Compound; Space group; Case; Functional; Average volume per atom [Å3/atom]
tantalum monoarsenide; I41md; -; PET-OMAD-S (machine-learned potential); 17.1
AgCu5; P4/mmm; at 20 GPa; HISS; 11.5